Computed values

an isolated slab with 5 metal-atom layers built from bulk P21/c Hf0.5Zr0.5O2 in the (011) orientation (alternating Hf and Zr planes, bare surfaces) was studied in r²SCAN+rVV10 (remark: not checked against measurements), where its cation sublattice layer spacing L1–L2 (L1 at the face with the higher vacuum level E_vac) equals 2.050 Å, its cation sublattice layer spacing L2–L3 (L1 at the face with the higher vacuum level E_vac) equals 1.528 Å, its cation sublattice layer spacing L3–L4 (L1 at the face with the higher vacuum level E_vac) equals 2.254 Å and its cation sublattice layer spacing L4–L5 (L1 at the face with the higher vacuum level E_vac) equals 1.288 Å.

a free-standing (101) film of 8 cation layers cut from polar orthorhombic (Pca21) ZrO2 (polar axis c, with 1 × (O²⁻ added on the positive face and O²⁻ taken off on the negative face) per 37 Å² cell) was studied in r²SCAN+rVV10 (remark: not checked against measurements), where its interplanar spacing of cation planes 1 and 2, indexed from the surface the polarization points toward equals 1.661 Å, its interplanar spacing of cation planes 2 and 3, indexed from the surface the polarization points toward equals 1.841 Å, its interplanar spacing of cation planes 3 and 4, indexed from the surface the polarization points toward equals 1.771 Å, its interplanar spacing of cation planes 4 and 5, indexed from the surface the polarization points toward equals 1.826 Å, its interplanar spacing of cation planes 5 and 6, indexed from the surface the polarization points toward equals 1.801 Å and its interplanar spacing of cation planes 6 and 7, indexed from the surface the polarization points toward equals 1.860 Å.

a free-standing (011) film of 8 cation layers cut from non-polar orthorhombic (Pbcn) HfO2 (indexed on a 4.9 × 5.7 × 5.2 Å cell, bare) was studied in r²SCAN+rVV10 (remark: not checked against measurements), where its cation-plane spacing d(1–2), numbered from the outermost plane, mean of top and bottom equals 1.542 Å, its cation-plane spacing d(2–3), numbered from the outermost plane, mean of top and bottom equals 1.966 Å, its cation-plane spacing d(3–4), numbered from the outermost plane, mean of top and bottom equals 1.988 Å and its cation-plane spacing d(4–5), numbered from the outermost plane, mean of top and bottom equals 1.844 Å.